According to r²SCAN, orthorhombic MgPtSi (space group Pnma) has a calculated bandgap energy of 0.00 eV. Experiment gives MgPtSi (phase not stated) a band gap of 0 eV (a metal, no gap).